Simulation summary

compound; symmetry; system; functional; remark; result; experimental value
tetragonal AlB3N4; P-4m2; biaxial ε_∥ = +3%, (110) plane; SCAN; -; "hole effective mass (harmonic mean over directions) 0.711 m_e; strain energy per atom 24.96 meV/atom; average of the two in-plane principal stresses (tension taken as positive) 18.71 GPa"; -
tetragonal Cd3SeTe2; I-4m2; -3.6% uniaxial deformation along [100], cell otherwise fixed; PBEsol; -; "hole effective mass (harmonic mean over directions) 0.123 m_e; axial stress under uniaxial loading (tensile positive) -2.618 GPa"; -
rhombohedral ordered Ge0.125Si0.875; R3m; -; PBE; -; hole effective mass (harmonic mean over directions) 0.200 m_e; -
orthorhombic SrPbHf2O6; Pmm2; -; PBE; doubtful; hole effective mass (harmonic mean over directions) 1.701 m_e; -
β-copper(I) chloride; -; uniaxial strain ε = -1.6% along [1-100]; revPBE; -; "hole effective mass (harmonic mean over directions) 1.417 m_e; strain energy per atom 0.414 meV/atom; axial stress under uniaxial loading (tensile positive) -0.366 GPa"; unstrained CuCl (F-43m): hole mass = 2.01 m_e (from emission band temperature shift, exciton-electron collision emission)
tetragonal ordered Ba0.5Sr0.5ZrO3; P4/mmm; -; LDA; doubtful; hole effective mass (harmonic mean over directions) 1.213 m_e; -
rhombohedral Li2BiSbO6; R3; (0001) biaxial strain, ε_∥ = +1.6%, ε_⊥ = 0; PBEsol; doubtful; hole effective mass (harmonic mean over directions) 3.697 m_e; -
h-boron nitride; -; +1.6% uniaxial deformation along [1-100], cell otherwise fixed; rev-vdW-DF2; doubtful; hole effective mass (harmonic mean over directions) 0.971 m_e; -